{"compound": "amorphous InGaZnO4 (cooled at 270 K/ps)", "system": "O atom (bonded to 1 In, 1 Ga and 2 Zn at 1.91 to 2.19 Å), defect-free, quenched sample 2", "method": "r2SCAN", "remark": "such values missed their lab check; a learned potential made the glass", "oxygen-17 quadrupolar coupling C_Q [MHz]": -2.37, "asymmetry parameter of the nuclear quadrupole interaction": 0.38}